transition-state theory on optB88-vdW//r²SCAN+rVV10 predicts that the reaction [C5H4N]* + Ru(chd)(CO)3 → [C5H4N]Ru(chd)(CO)2* + CO (Ru(chd)(CO)3 = tricarbonyl(1,3-cyclohexadiene)ruthenium) at a full inhibitor layer of pyridine (bound by pyridine → C5H4N* + ½ H2; 4.7 per nm²) on clean (111) facet of Cu (supercell area 1.48 nm², p_gas = 10 Pa) (remark: not checked against measurements; a surface atom is drawn up, over an unknown barrier; from a constrained structure, not a true saddle; the final products' energy is unknown; with estimated vibrations) has a log10 of the net rate per site in s⁻¹ at 150 °C, ignoring competing reactions of -29.9, a log10 of the net rate per site in s⁻¹ at 250 °C, ignoring competing reactions of -24.2 and a log10 of the net rate per site in s⁻¹ at 350 °C, ignoring competing reactions of -20.3.
transition-state theory on r²SCAN+rVV10 predicts that the reaction Ta(NMe2)5 → Ta(NMe2)4* + NMe2* (Ta(NMe2)5 = pentakis(dimethylamido)tantalum) at a full inhibitor layer of aniline (bound by aniline → C6H6N* + ½ H2; 2.7 per nm²) on clean (110) facet of W (supercell area 1.48 nm², p_gas = 10 Pa) (remark: not checked against measurements; a product has no bond to the surface, and might desorb; with estimated vibrations) has a log10 of the net rate per site in s⁻¹ at 150 °C, ignoring competing reactions of -27.0, a log10 of the net rate per site in s⁻¹ at 250 °C, ignoring competing reactions of -23.1 and a log10 of the net rate per site in s⁻¹ at 350 °C, ignoring competing reactions of -20.5.
transition-state theory on HSE06-D3(BJ)//r²SCAN+rVV10 predicts that the reaction O-H* + HfCl4 → O-HfCl3* + HCl at a full inhibitor layer of butyl(dimethylamino)dimethylsilane (bound by SiMe2(nBu)(NMe2) + H* → SiC6H15* + C2H7N; 2.5 per nm²) on amorphous HfO2 with 6.7 OH per nm² (1.19 nm² cell, gas at 10 Pa) (remark: not checked against measurements; from a constrained structure, not a true saddle; one patch of a glass that a learned potential made; other bonds change too; the separated products may be too high; the top may be a constrained point on the way into the layer; with estimated vibrations) has a log10 of the net rate per site in s⁻¹ at 150 °C, ignoring competing reactions of -10.8, a log10 of the net rate per site in s⁻¹ at 250 °C, ignoring competing reactions of -9.1 and a log10 of the net rate per site in s⁻¹ at 350 °C, ignoring competing reactions of -7.9.
transition-state theory on r²SCAN+rVV10 predicts that the reaction O-[C3H9Si]* + TiI4 → O-TiI3* + [C3H9Si]I at a full inhibitor layer of (dimethylamino)trimethylsilane (bound by SiMe3(NMe2) + H* → SiC3H9* + C2H7N; 0.7 per nm²) on methyl-functionalized amorphous SiO2 (model of SiOCH) with 2.8 Si-CH3/nm² and 1.4 OH/nm² (supercell area 1.45 nm², p_gas = 10 Pa) (remark: not checked against measurements; one patch of a glass that a learned potential made; the slab may have a lower form; with estimated vibrations) has a log10 of the net rate per site in s⁻¹ at 250 °C, ignoring competing reactions of -16.0, a log10 of the net rate per site in s⁻¹ at 400 °C, ignoring competing reactions of -12.5 and a log10 of the net rate per site in s⁻¹ at 550 °C, ignoring competing reactions of -10.3.
transition-state theory on r²SCAN+rVV10 predicts that the reaction [C6H6N]* + InCp → C5H5* + [C6H6N]In (InCp = (cyclopentadienyl)indium) at a full inhibitor layer of aniline (bound by aniline → C6H6N* + ½ H2; 4.5 per nm²) on clean (100) surface of TiN (supercell area 1.78 nm², p_gas = 10 Pa) (remark: not checked against measurements; from a constrained structure, not a true saddle; its electronic state is in doubt; the final products' energy is unknown; with estimated vibrations) has a log10 of the net rate per site in s⁻¹ at 150 °C, ignoring competing reactions of -44.4, a log10 of the net rate per site in s⁻¹ at 250 °C, ignoring competing reactions of -35.9 and a log10 of the net rate per site in s⁻¹ at 350 °C, ignoring competing reactions of -30.0.
transition-state theory on rev-vdW-DF2//r²SCAN+rVV10 predicts that the reaction RuO4 → RuO3* + O* at a full inhibitor layer of butyltrihydroxysilane (bound by Si(nBu)(OH)3 → SiC4H11O3* + ½ H2; 5.1 per nm²) on clean (0001) facet of Ru (supercell area 1.57 nm², p_gas = 10 Pa) (remark: not checked against measurements; from a constrained structure, not a true saddle; other bonds change too; the adsorbed precursor is ionized, so this holds only at about one per cell; with estimated vibrations) has a log10 of the net rate per site in s⁻¹ at 150 °C, ignoring competing reactions of 4.3, a log10 of the net rate per site in s⁻¹ at 250 °C, ignoring competing reactions of 4.3 and a log10 of the net rate per site in s⁻¹ at 350 °C, ignoring competing reactions of 4.2.
transition-state theory on optB88-vdW//r²SCAN+rVV10 gives the reaction Ru(tmm)(CO)3 → Ru(tmm)(CO)2* + CO* (Ru(tmm)(CO)3 = tricarbonyl(trimethylenemethane)ruthenium) at a full inhibitor layer of butanethiol (bound by BuSH → C4H9S* + H*; 4.4 per nm²), less one molecule per cell, on bare NiSi(010), in the setting Pnma, whose b is the shortest axis (1.13 nm² cell, gas at 10 Pa) (remark: not checked against measurements; the product can fall back, so it assumes a further step that takes 1 s; the reference layer relaxed to a lower form; the slab has a lower form; with estimated vibrations) a log10 of the net rate per site in s⁻¹ at 150 °C, ignoring competing reactions of -25.0, a log10 of the net rate per site in s⁻¹ at 250 °C, ignoring competing reactions of -21.2 and a log10 of the net rate per site in s⁻¹ at 350 °C, ignoring competing reactions of -20.1.
transition-state theory on ωB97M-V//r²SCAN+rVV10 gives the reaction O-H* + HfCl4 → O-HfCl3* + HCl at a full inhibitor layer of butylphosphonic acid (bound by BuPO3H2 + OH* → PC4H10O3* + H2O; 1.4 per nm²) on W native oxide, modeled as a-WO3 with 4.1 OH/nm² (supercell area 1.46 nm², p_gas = 10 Pa) (remark: not checked against measurements; one patch of a glass that a learned potential made; with estimated vibrations) a log10 of the net rate per site in s⁻¹ at 150 °C, ignoring competing reactions of 3.6, a log10 of the net rate per site in s⁻¹ at 250 °C, ignoring competing reactions of 3.5 and a log10 of the net rate per site in s⁻¹ at 350 °C, ignoring competing reactions of 3.0.
transition-state theory on rev-vdW-DF2//r²SCAN+rVV10 gives the reaction RuCpEt(CO)2 → Ru(C5H5)Et(CO)* + CO (RuCpEt(CO)2 = dicarbonyl(cyclopentadienyl)(ethyl)ruthenium) on wurtzite CoO(0001) with 5.7 bridging OH per nm² (a model of cobalt's native oxide) (1.40 nm² cell, gas at 10 Pa) (remark: this method missed its lab check on sticking probabilities; a higher saddle may lie on the way; other bonds change too; this method nearly closes the oxide's gap; with estimated vibrations) a log10 of the net rate per site in s⁻¹ at 150 °C, ignoring competing reactions of -14.2, a log10 of the net rate per site in s⁻¹ at 250 °C, ignoring competing reactions of -11.9, a log10 of the net rate per site in s⁻¹ at 350 °C, ignoring competing reactions of -10.3 and a log10 of the net rate per site in s⁻¹ at 450 °C, ignoring competing reactions of -9.1.